Calculated properties

formula & case & functional & remark & log10(reaction probability per collision from the gas) at 300 °C, site blocking by the layer ignored \\
\hline
dissociation of adsorbed Si2H6 into 2 adsorbed SiH3 on Mo(321) with 3.6 preadsorbed N(CH3)2 per nm² & 1.11 nm² of surface per periodic cell & harmonic transition-state theory on RPBE//rev-vdW-DF2 & the layer rearranges into a higher form than its reference, and a lower one may exist; getting through the layer probably has a higher barrier; only an estimate, as no saddle converged & -20.8 \\
HCOOH* → HCOO* + H* on Ru(0001) precovered with 0.6 cymene nm⁻² & 1.59 nm² cell, cymene: p-cymene & harmonic transition-state theory on optB88-vdW//rev-vdW-DF2 & the same calculation in rev-vdW-DF2 missed its lab check on clean surfaces' barriers; any barrier to entering the layer is left out & 0.0 \\
reaction Rh(acac)(cod)* → Rh(acac)* + cod* on Rh(111) precovered with 5.7 NH per nm² & 1.57 nm² cell, acac: acetylacetonate, cod: 1,5-cyclooctadiene & harmonic transition-state theory on optB88-vdW//rev-vdW-DF2 & the same calculation in rev-vdW-DF2 missed its lab check on clean surfaces' barriers; any barrier to entering the layer is left out; only an estimate, as no saddle converged; may be too fast, as any rise to the separated fragments isn't counted & -6.8 \\
reaction Ir(EtCp)(chd)* → Ir(cyclo[C(CHCH3)CHCHCHCH])(chd)* + H* on Ir(211) precovered with 7.7 CO per nm² & 1.82 nm² cell, chd: 1,3-cyclohexadiene & harmonic transition-state theory on optB88-vdW//rev-vdW-DF2 & the same calculation in rev-vdW-DF2 missed its lab check on clean surfaces' barriers; the barrier may be far too high, as the path may not begin at the reactant's lowest pose; may be too fast, as any rise to the separated fragments isn't counted & -2.0 \\